We ran r2SCAN on CdIn2F8 in C2/m and found that its electron effective mass m_n* (density of states) is 0.46 m_e, its effective density of states at the conduction band edge at 300 K is 7.7e+18 per cm³, its energy offset of the second conduction band from the first is 4.00 eV, its hole mass is 6.0 m_e, its density of states effective mass of holes is 8.8 m_e and its valence band effective density of states N_v at 300 K is 6.5e+20 per cm³.